Computed values

| Crystal | Case | Functional | Remark | Result |
|---|---|---|---|---|
| Ni(CH3CH(CH3)NCHCHNC(CH3)CH3)(ads) on Ni(111) | - | rev-vdW-DF2 | this method missed its lab check | E_form using solid Ni and CH4, NH3 and H2 gases as references 6.92 eV |
| slab model of the orthorhombic Pca21 Hf0.5Zr0.5O2 (101) surface (free-standing, 8 cation layers) | polar axis [001], Hf planes alternating with Zr planes, adsorbed F⁻ (positive face) and F on O sites (negative face), each at a coverage of 1 per 37 Å² | one-shot HSE06 on r2SCAN+rVV10 orbitals and geometries | not checked against measurements; the k-mesh can miss a band edge | χ (bulk CBM, P⁺ surface) 2.05 eV; E_vac − E_CBM(bulk) at the negative polar face 2.56 eV |
| near-interface O vacancy in Al2O3/Al0.25Ga0.75N(0001) | 1.1 Å into the amorphous Al2O3 from interface 2, the N face, (000-1), of Al0.25Ga0.75N against Al2O3, total charge +1, reaction: H in the O vacancy → the vacancy + H on a nearby anion | HISS + transition-state theory with a kT/h prefactor | one path at one site in one model; the products have a lower arrangement; not checked against measurements | log10(k_reverse [s⁻¹]) at 125 °C, incl. ZPE 1.0; log10(k_reverse [s⁻¹]) at 400 °C, incl. ZPE 6.1 |
| amorphous InGaZnO4 of low density (4.75 g/cm³) | O atom (bonded to 3 Ga at 1.85 to 1.91 Å), defect-free, quenched sample 5 | DFT (r2SCAN) | such values missed their lab check; a learned potential made the glass | C_Q (e²qQ/h) of ¹⁷O 2.53 MHz; electric field gradient asymmetry parameter 0.73 |